DFT results

Pt19Ag6Au5B4 (space group No. 8) was studied in r²SCAN, where its magnetic moment per atom equals 0.00 μB per atom.

Sc3InO6 (space group No. 146) was studied in TASK, where its calculated smallest vertical gap minus fundamental gap at the TASK level equals 0.10 eV.

The (131) surface of CaNiGe2 (space group Cmcm) was studied in r²SCAN (remark: on (131), with the saddle 0.21 eV below the gas), where its activation barrier Ea for dissociative adsorption of H2(g) calculated with the r2SCAN functional equals 0 eV.

Within HSE, GdBi18Sb5Se36 (space group No. 6) is found to have a calculated electronic band gap of 1.31 eV.

Within G₀W₀@r2SCAN, LuIn3O6 (space group I212121) (start: r²SCAN) is found to have a lowest direct Eg^QP (G0W0 from r2SCAN) of 3.56 eV and a smallest vertical gap minus band gap by single-shot GW on r2SCAN orbitals of 0.11 eV.

Within r²SCAN, Mg2CdAs2 (10-10) (space group No. 186) is found to have an E_surf of 0.46 J/m^2.

Ni2Pt (space group No. 139) was studied in r²SCAN, where its density ρ equals 14.08 g/cm3, its decomposition energy (negative if stable) equals 122 meV atom⁻¹, its cohesive energy Ec equals 4.98 eV atom⁻¹ and its electronic density of states at the Fermi level N(EF) equals 1.11 per eV per atom.

Within r²SCAN, CuAu (space group No. 12) is found to have a density ρ of 14.82 g/cm3, a cohesive energy Ec of 3.69 eV atom⁻¹ and an electronic density of states at the Fermi level N(EF) of 0.259 per eV per atom. As measured, CuAu (tetra-auricupride, P4/mmm) has a density of 15.03 g/cm³.

Within r²SCAN, LiSn2Te3 (space group No. 123) is found to have a calculated electronic band gap of 0.00 eV.

Ir24Zn13Si11 (space group P-3m1) was studied in r²SCAN, where its bulk modulus B equals 267 GPa.

MoTe3O12 (space group No. 4) was studied in r2SCAN+rVV10, where its E_f equals -1.28 eV atom⁻¹.

Within r²SCAN, Rb2BiNbO6 (space group No. 99) is found to have a density ρ of 6.61 g/cm3, a decomposition energy (negative if stable) of 54 meV atom⁻¹ and a cohesive energy Ec of 4.67 eV atom⁻¹.

Tl2CuVSe4 (space group No. 5) was studied in r2SCAN+rVV10, where its density ρ equals 6.63 g/cm3, its decomposition energy (negative if stable) equals 14 meV atom⁻¹ and its cohesive energy Ec equals 3.66 eV atom⁻¹.

Within GGA-PBEsol, VW3C4 (space group P63/mmc) is found to have an E_f of -0.27 eV atom⁻¹.

Within r2SCAN+rVV10, In3AsSe3 (space group No. 31) is found to have a magnetic moment per atom of 0.00 μB per atom.

Within r²SCAN, the (10-10) surface of Zr2SnN (space group P63/mmc) (remark: on (10−10), O next to Zr, H to N) is found to have a dissociative chemisorption energy of H2O with fragments on neighbouring sites at the r²SCAN level of -0.63 eV.

Zr5Pd5Cu2Au8 (001) (space group No. 13) was studied in r²SCAN, where its E_surf equals 1.56 J/m^2.

Within r²SCAN, Cu2MgTiO4 (space group Pmn21) is found to have a magnetic moment per atom of 0.00 μB per atom.

Within r²SCAN, Y2NF (space group No. 166) is found to have a density ρ of 5.19 g/cm3, a cohesive energy Ec of 5.78 eV atom⁻¹ and an electronic density of states at the Fermi level N(EF) of 0.22 per eV per atom.

Within r²SCAN, Ba2Ir3O10 (space group C2/m) is found to have a calculated electronic band gap of 0.00 eV.

Within GGA-PBEsol, Ti3Os4Ge (110) (space group No. 229) is found to have an E_surf of 2.81 J/m^2.

Within r²SCAN, Y3Nb2Si3 (space group P63/mcm) is found to have a calculated electronic band gap of 0.00 eV.

Within GGA-PBEsol, BaPd (20-21) (space group No. 194) is found to have an E_surf of 0.68 J/m^2.

Within r²SCAN, SrGd7Sc8HO15 (space group Cm) is found to have an E_f of -2.91 eV atom⁻¹.

Within r²SCAN, Bi6IrO12 (space group No. 148) is found to have a V/N of 15.2 Å³/atom.

Within r²SCAN, RuIr3 (space group No. 166) is found to have a shear modulus of 242 GPa and an elastic modulus of 597 GPa.

Li3Rh3Pd2In2 (space group No. 166) was studied in r²SCAN, where its calculated electronic band gap equals 0.00 eV.

C54 titanium digermanide (311) was studied in PET-MAD, on structures that it relaxed and DFT didn't (remark: on (311), next to Ge and Ti), where its H2 dissociation barrier starting from the gas-phase molecule, with energies and relaxed structures from a machine-learned interatomic potential equals 0.13 eV, its MLIP activation barrier Ea for dissociation of adsorbed H2 at MLIP-optimized geometries equals 0.64 eV, its H2 dissociation TS energy from a machine-learning potential on structures it optimized equals 0.13 eV and its H2 dissociation final-state energy EFS (adjacent fragments, ML potential energies and geometries) equals 0.07 eV.

Within r2SCAN+rVV10, KLi3In4Te8 (110) (space group No. 81) is found to have an E_surf of 0.33 J/m^2.

Within r²SCAN, Ba3IrO6 (space group No. 167) is found to have a shear modulus of 33 GPa and an elastic modulus of 88 GPa.

Sr3Y2Mo3O6N6 (space group Ia-3) was studied in r²SCAN, where its E_f equals -2.07 eV atom⁻¹.

wurtzite-kesterite Ag2ZnSiS4 (010) was studied in the study of adsorption in HSE06 (starting from r2SCAN's structures), where its adsorption energy E_ads of CO calculated with the HSE06 hybrid functional equals -0.20 eV.